a 6-atom Cu cluster on hydroxylated α-Al2O3(0001), with 15.3 bridging OH per nm², lowest form found, unreacted with the surface by rev-vdW-DF2 (remark: the same calculation in r2SCAN+rVV10 missed its lab check) → Eb/n relative to isolated adatoms (positive = attractive) 1.39 eV, energy cost of splitting off one atom as an isolated adatom 2.32 eV, energy per atom above the bulk-metal reference 1.36 eV, average binding energy per atom of the supported cluster, free-atom reference (positive = bound) 2.23 eV, splitting energy into 4-atom + 2-atom adsorbed clusters 1.80 eV, splitting energy into 3-atom + 3-atom adsorbed clusters 2.80 eV
2-atom Ir nucleus on a substrate-free MoS2 monolayer with one S vacancy for every 16 top S sites, most stable structure located, not reacted with the substrate by HSE06+D3(BJ)//r²SCAN+rVV10 (remark: the same calculation in r2SCAN+rVV10 missed its lab check; each separated part has a vacancy of its own) → Eb/n relative to isolated adatoms (positive = attractive) -0.62 eV, energy cost of splitting off one atom as an isolated adatom -1.23 eV